Task: estimate the HSE06+SOC result for GaAs0.6875Sb0.3125/AlAs0.375Sb0.625 on AlAs0.75Sb0.25(001).
Answer: electron barrier from GaAs₀.₆₈₇₅Sb₀.₃₁₂₅ into AlAs₀.₃₇₅Sb₀.₆₂₅ 0.311 eV, hole barrier from GaAs₀.₆₈₇₅Sb₀.₃₁₂₅ into AlAs₀.₃₇₅Sb₀.₆₂₅ 0.118 eV, computed band gap Eg of GaAs₀.₆₈₇₅Sb₀.₃₁₂₅ 0.821 eV and computed band gap Eg of AlAs₀.₃₇₅Sb₀.₆₂₅ 1.25 eV

Task: estimate the HSE06+SOC result for the junction between In₀.₁₂₅Al₀.₀₆₂₅Ga₀.₈₁₂₅Sb and In₀.₆₂₅Al₀.₃₇₅Sb grown on In₀.₃₇₅Al₀.₆₂₅Sb(001).
Answer: electron barrier from In₀.₁₂₅Al₀.₀₆₂₅Ga₀.₈₁₂₅Sb into In₀.₆₂₅Al₀.₃₇₅Sb 0.407 eV, hole barrier from In₀.₁₂₅Al₀.₀₆₂₅Ga₀.₈₁₂₅Sb into In₀.₆₂₅Al₀.₃₇₅Sb 0.165 eV, computed band gap Eg of In₀.₁₂₅Al₀.₀₆₂₅Ga₀.₈₁₂₅Sb 0.223 eV and computed band gap Eg of In₀.₆₂₅Al₀.₃₇₅Sb 0.795 eV

Task: estimate the r²SCAN+rVV10 result for Fm-3m Al(100) on Pm-3m CsPbCl3(100).
Answer: smallest cross-interface atomic separation 2.55 angstrom and interface dipole (ID) 0.165 eV

Q: What does r²SCAN+rVV10 give for the SrMg(110) [Pm3̄m]/PbTiO₃(100) [P4mm] interface (remark: this method failed a lab check: work of separation)?
A: The work of separation per unit area is 1.92 J m-2.